First-principles data

Q: What does GGA-PBEsol give for NbCrSe4 in Cmmm, no. 65?
A: The mass density is 5.972 g/cc, the avg. NN distance r_NN is 2.457 angstrom, the lattice parameter a is 8.464 angstrom, the cell parameter along the b axis is 8.607 angstrom, the lattice parameter c is 3.518 angstrom and the average distance from the Se site to its 3 nearest neighbors is 2.492 angstrom.

Q: What does GGA-PBEsol give for WZ aluminium arsenide?
A: The bulk elastic modulus is 72 GPa.
Experimentally, AlAs (zincblende, F-43m) has a bulk modulus of 77 GPa.

Q: What does rigid-ion Morse (force field) give for SnTiBa2O6 in P4/mmm, no. 123 (-1.5% equibiaxial strain in (001))?
A: The strain-induced change in total energy is 5.051 meV/atom and the mean biaxial stress (tension positive) is -4.118 GPa.

Task: estimate the GGA-PBEsol result for a 2D form of Bi2Te2Se (biaxial in-plane strain ε = +2.4%).
Answer: CBM effective mass 0.08 mₑ

Task: estimate the PET-OMat-S (machine-learned potential) result for Ga2AlLi2As in P3m1, no. 156 (-1.5% equibiaxial strain in (10-10)).
Answer: strain-induced change in total energy 2.205 meV/atom and mean biaxial stress (tension positive) -1.346 GPa

Q: What does GGA-PBE give for ordered Sc0.75Al0.25N in R-3m, no. 166 (+1.5% equibiaxial strain in (10-10))?
A: The calculated E_gap is 0.31 eV.

Task: estimate the GGA-PBE result for Al3InAs4 in P-43m (+0.5% uniaxial strain along [110]) (remark: without LO-TO splitting).
Answer: highest Γ-point phonon frequency 351 cm⁻¹

Task: estimate the HSE06@PBE result for Zn6SSe5 in P3m1, no. 156.
Answer: calculated E_gap 2.44 eV